Simulation summary

| crystal | space group | functional | result |
|---|---|---|---|
| Hf2 Sb1 Zn1 | #11 | DFT (r2SCAN) | number of electrons in occupied 5p states per Sb atom 3.8; centroid of the occupied Sb 5p PDOS (EF = 0) -4.16 eV |
| In2 Pd8 S1 | #123 | DFT (r2SCAN) | number of electrons in occupied 4d states per Pd atom 9.3; centroid of the occupied Pd 4d PDOS (EF = 0) -2.80 eV; number of electrons in occupied 5s states per In atom 1.1; centroid of the occupied In 5s PDOS (EF = 0) -6.06 eV; number of electrons in occupied 5p states per In atom 1.9; centroid of the occupied In 5p PDOS (EF = 0) -3.77 eV |
| Hf1 Ni15 Si4 | #123 | DFT (r2SCAN) | number of electrons in occupied 5d states per Hf atom 3.3; centroid of the occupied Hf 5d PDOS (EF = 0) -3.41 eV; number of electrons in occupied 3d states per Ni atom 8.9; centroid of the occupied Ni 3d PDOS (EF = 0) -2.15 eV; number of electrons in occupied 3p states per Si atom 3.0; centroid of the occupied Si 3p PDOS (EF = 0) -5.09 eV |
| Ba1 Fe2 P4 | #139 | DFT (r2SCAN) | number of electrons in occupied 5p states per Ba atom 6.0; centroid of the occupied Ba 5p PDOS (EF = 0) -13.28 eV; number of electrons in occupied 3d states per Fe atom 7.0; centroid of the occupied Fe 3d PDOS (EF = 0) -2.31 eV; number of electrons in occupied 3p states per P atom 3.7; centroid of the occupied P 3p PDOS (EF = 0) -4.33 eV |
| Ho2 S5 Zr1 | #62 | DFT (r2SCAN) | number of electrons in occupied 5d states per Ho atom 1.8; number of electrons in occupied 4d states per Zr atom 2.6; number of electrons in occupied 3p states per S atom 4.7; centroid of the occupied S 3p PDOS (E_VBM = 0) -2.57 eV |
| Ag2 Y1 Zn1 | #63 | DFT (r2SCAN) | number of electrons in occupied 4d states per Y atom 2.3; centroid of the occupied Y 4d PDOS (EF = 0) -2.02 eV; number of electrons in occupied 4d states per Ag atom 9.8; centroid of the occupied Ag 4d PDOS (EF = 0) -5.12 eV; number of electrons in occupied 3d states per Zn atom 10; centroid of the occupied Zn 3d PDOS (EF = 0) -7.45 eV |
| Hf1 Rh2 Sn2 | #59 | DFT (r2SCAN) | number of electrons in occupied 5p states per Sn atom 2.7; centroid of the occupied Sn 5p PDOS (EF = 0) -3.61 eV |
| Cu2MoO4(SeO3) | P21/c | r²SCAN+U+rVV10 | number of electrons in occupied 3d states per Cu atom 9.2; centroid of the occupied Cu 3d PDOS (E_VBM = 0) -3.37 eV; number of electrons in occupied 4d states per Mo atom 3.4; centroid of the occupied Mo 4d PDOS (E_VBM = 0) -4.52 eV; number of electrons in occupied 4p states per Se atom 2.1; centroid of the occupied Se 4p PDOS (E_VBM = 0) -4.92 eV |
| Cu3 Ga1 Zn1 | #63 | DFT (r2SCAN) | number of electrons in occupied 3d states per Cu atom 9.8; centroid of the occupied Cu 3d PDOS (EF = 0) -3.29 eV; number of electrons in occupied 3d states per Zn atom 10; centroid of the occupied Zn 3d PDOS (EF = 0) -7.63 eV; number of electrons in occupied 4s states per Ga atom 1.4; centroid of the occupied Ga 4s PDOS (EF = 0) -6.79 eV |
| Au2 Ge4 La3 Zn2 | #71 | DFT (r2SCAN) | number of electrons in occupied 5d states per La atom 2.2; centroid of the occupied La 5d PDOS (EF = 0) -2.73 eV; number of electrons in occupied 4f states per La atom 0.2; centroid of the occupied La 4f PDOS (EF = 0) -2.03 eV; number of electrons in occupied 5d states per Au atom 9.5; centroid of the occupied Au 5d PDOS (EF = 0) -5.49 eV |
| Ag1 Al2 Y3 | #123 | DFT (r2SCAN) | number of electrons in occupied 4d states per Y atom 2.2; centroid of the occupied Y 4d PDOS (EF = 0) -1.94 eV; number of electrons in occupied 4d states per Ag atom 9.7; centroid of the occupied Ag 4d PDOS (EF = 0) -5.18 eV; number of electrons in occupied 3p states per Al atom 2.3; centroid of the occupied Al 3p PDOS (EF = 0) -2.03 eV |
| La1 Ru1 Sn1 | #12 | DFT (r2SCAN) | number of electrons in occupied 5d states per La atom 2.1; centroid of the occupied La 5d PDOS (EF = 0) -2.30 eV; number of electrons in occupied 4f states per La atom 0.3; centroid of the occupied La 4f PDOS (EF = 0) -1.44 eV; number of electrons in occupied 4d states per Ru atom 7.4; centroid of the occupied Ru 4d PDOS (EF = 0) -2.00 eV |
| Au1 Cr2 Pt9 | #123 | DFT (r2SCAN) | number of electrons in occupied 3d states per Cr atom 4.9; centroid of the occupied Cr 3d PDOS (EF = 0) -2.23 eV; number of electrons in occupied 5d states per Pt atom 9.0; centroid of the occupied Pt 5d PDOS (EF = 0) -3.47 eV; number of electrons in occupied 5d states per Au atom 9.7; centroid of the occupied Au 5d PDOS (EF = 0) -4.44 eV |
| Br10 Ir1 Y6 | #2 | r²SCAN+rVV10 | number of electrons in occupied 4d states per Y atom 1.8; centroid of the occupied Y 4d PDOS (E_VBM = 0) -3.32 eV; number of electrons in occupied 5d states per Ir atom 7.8; centroid of the occupied Ir 5d PDOS (E_VBM = 0) -3.09 eV; number of electrons in occupied 4p states per Br atom 5.4; centroid of the occupied Br 4p PDOS (E_VBM = 0) -5.18 eV |
| BaYAuTe3 | C2/m | r²SCAN+rVV10 | number of electrons in occupied 5p states per Ba atom 6.0; centroid of the occupied Ba 5p PDOS (E_VBM = 0) -13.44 eV; number of electrons in occupied 4d states per Y atom 1.9; number of electrons in occupied 5d states per Au atom 9.8; centroid of the occupied Au 5d PDOS (E_VBM = 0) -3.95 eV; number of electrons in occupied 5s states per Te atom 1.8 |
| Co1 F6 Zn1 | #163 | r²SCAN+U | number of electrons in occupied 3d states per Zn atom 9.9; centroid of the occupied Zn 3d PDOS (E_VBM = 0) -2.84 eV; number of electrons in occupied 3d states per Co atom 6.7; centroid of the occupied Co 3d PDOS (E_VBM = 0) -3.54 eV; number of electrons in occupied 2p states per F atom 5.6; centroid of the occupied F 2p PDOS (E_VBM = 0) -2.35 eV |
| Co1 Ni1 | #8 | DFT (r2SCAN) | number of electrons in occupied 3d states per Co atom 7.7; centroid of the occupied Co 3d PDOS (EF = 0) -2.98 eV; number of electrons in occupied 3d states per Ni atom 8.8; centroid of the occupied Ni 3d PDOS (EF = 0) -2.51 eV |
| Ga1 Hf1 Ir1 Rh1 | #119 | DFT (r2SCAN) | number of electrons in occupied 4s states per Ga atom 1.1; centroid of the occupied Ga 4s PDOS (EF = 0) -7.61 eV; number of electrons in occupied 4p states per Ga atom 2.3; centroid of the occupied Ga 4p PDOS (EF = 0) -4.08 eV |
| Ba2 Pd4 Sb1 Sn3 | #115 | DFT (r2SCAN) | number of electrons in occupied 5p states per Sn atom 2.9; centroid of the occupied Sn 5p PDOS (EF = 0) -2.60 eV; number of electrons in occupied 5s states per Sb atom 1.7; centroid of the occupied Sb 5s PDOS (EF = 0) -9.45 eV; number of electrons in occupied 5p states per Sb atom 3.7; centroid of the occupied Sb 5p PDOS (EF = 0) -2.98 eV |
| HfZrTiNi2Pd2As4 | Pm | DFT (r2SCAN) | number of electrons in occupied 3d states per Ni atom 8.9; centroid of the occupied Ni 3d PDOS (EF = 0) -2.25 eV; number of electrons in occupied 4d states per Pd atom 9.2; centroid of the occupied Pd 4d PDOS (EF = 0) -3.74 eV; number of electrons in occupied 4s states per As atom 1.6; centroid of the occupied As 4s PDOS (EF = 0) -12.12 eV |
| Ba2 Bi1 S5 Tl1 | #36 | r²SCAN+rVV10 | number of electrons in occupied 6s states per Tl atom 1.2; centroid of the occupied Tl 6s PDOS (E_VBM = 0) -6.54 eV; number of electrons in occupied 6p states per Tl atom 1.5; number of electrons in occupied 5p states per Ba atom 6.0; centroid of the occupied Ba 5p PDOS (E_VBM = 0) -12.01 eV; number of electrons in occupied 6s states per Bi atom 1.9 |
| Ga1 In12 Sr2 | #125 | DFT (r2SCAN) | number of electrons in occupied 5s states per In atom 1.2; centroid of the occupied In 5s PDOS (EF = 0) -5.46 eV; number of electrons in occupied 5p states per In atom 2.1; centroid of the occupied In 5p PDOS (EF = 0) -3.05 eV; number of electrons in occupied 4s states per Ga atom 1.1; centroid of the occupied Ga 4s PDOS (EF = 0) -6.43 eV |
| C₁₄H₁₄AgClN₄O₆ | #15 | r²SCAN+rVV10 | number of electrons in occupied 2p states per N atom 3.6; centroid of the occupied N 2p PDOS (E_VBM = 0) -5.41 eV; number of electrons in occupied 1s states per H atom 0.7; centroid of the occupied H 1s PDOS (E_VBM = 0) -6.56 eV; number of electrons in occupied 3p states per Cl atom 1.4; centroid of the occupied Cl 3p PDOS (E_VBM = 0) -8.39 eV |
| Ga5 Pd3 Sc2 | #36 | DFT (r2SCAN) | number of electrons in occupied 3d states per Sc atom 1.8; centroid of the occupied Sc 3d PDOS (EF = 0) -1.94 eV; number of electrons in occupied 4d states per Pd atom 9.2; centroid of the occupied Pd 4d PDOS (EF = 0) -3.79 eV; number of electrons in occupied 4s states per Ga atom 1.1; centroid of the occupied Ga 4s PDOS (EF = 0) -6.70 eV |
| Ag3 Co1 O8 Pd3 | #12 | r²SCAN+U | number of electrons in occupied 4d states per Ag atom 9.8; centroid of the occupied Ag 4d PDOS (EF = 0) -3.37 eV; number of electrons in occupied 3d states per Co atom 7.2; centroid of the occupied Co 3d PDOS (EF = 0) -3.09 eV; number of electrons in occupied 4d states per Pd atom 8.2; centroid of the occupied Pd 4d PDOS (EF = 0) -3.99 eV |
| GdFeO3 | Pnma | r²SCAN+U | number of electrons in occupied 2p states per O atom 5.0; centroid of the occupied O 2p PDOS (E_VBM = 0) -2.47 eV |
| Ba2 F8 W1 | #12 | r²SCAN+U | number of electrons in occupied 5p states per Ba atom 5.9; centroid of the occupied Ba 5p PDOS (E_VBM = 0) -11.25 eV; number of electrons in occupied 5d states per W atom 3.3; centroid of the occupied W 5d PDOS (E_VBM = 0) -4.08 eV; number of electrons in occupied 2p states per F atom 5.7; centroid of the occupied F 2p PDOS (E_VBM = 0) -4.59 eV |
| Li4NiV3(PO4)4 | Pm | r²SCAN+U | number of electrons in occupied 2p states per O atom 5.1; centroid of the occupied O 2p PDOS (E_VBM = 0) -5.95 eV |
| Cs2 F6 Lu1 Tl1 | #225 | DFT (r2SCAN) | number of electrons in occupied 5d states per Lu atom 1.1; centroid of the occupied Lu 5d PDOS (E_VBM = 0) -3.48 eV; number of electrons in occupied 4f states per Lu atom 14; centroid of the occupied Lu 4f PDOS (E_VBM = 0) -1.29 eV; number of electrons in occupied 2p states per F atom 5.7; centroid of the occupied F 2p PDOS (E_VBM = 0) -2.96 eV |
| Rb2Zn(H2P2O7)2·2H2O | P-1 | DFT (r2SCAN) | number of electrons in occupied 4p states per Rb atom 6.0; centroid of the occupied Rb 4p PDOS (E_VBM = 0) -8.03 eV; number of electrons in occupied 3d states per Zn atom 10; centroid of the occupied Zn 3d PDOS (E_VBM = 0) -3.03 eV; number of electrons in occupied 1s states per H atom 0.4; centroid of the occupied H 1s PDOS (E_VBM = 0) -6.94 eV |
| RbFe(SO4)2 | P-3 | r²SCAN+U | number of electrons in occupied 4p states per Rb atom 6.0; centroid of the occupied Rb 4p PDOS (E_VBM = 0) -7.87 eV; number of electrons in occupied 3d states per Fe atom 5.6; centroid of the occupied Fe 3d PDOS (E_VBM = 0) -5.83 eV; number of electrons in occupied 3p states per S atom 1.2; centroid of the occupied S 3p PDOS (E_VBM = 0) -6.03 eV |
| In6 Mg2 Sn1 | #2 | DFT (r2SCAN) | number of electrons in occupied 5p states per Sn atom 2.7; centroid of the occupied Sn 5p PDOS (EF = 0) -3.12 eV |